{"compound": "LaAg2Al3", "space_group": "P6/mmm, No. 191", "method": "PBE", "lowest zone-centre optic mode frequency (negative when imaginary) [cm-1]": 84.58}
{"compound": "alpha-Mg3Bi2", "method": "r2SCAN", "lowest zone-centre optic mode frequency (negative when imaginary) [cm-1]": 57.02}
{"compound": "ordered TaAs0.5P0.5", "space_group": "P-6m2, No. 187", "system": "+3% uniaxial strain along [11-20], other dimensions held", "method": "PBEsol", "lowest zone-centre optic mode frequency (negative when imaginary) [cm-1]": 147.6}
{"compound": "TiTaC2", "space_group": "Pmmn", "system": "+4.5% shear strain between [001] and [100]", "method": "PBEsol", "lowest zone-centre optic mode frequency (negative when imaginary) [cm-1]": 122.0}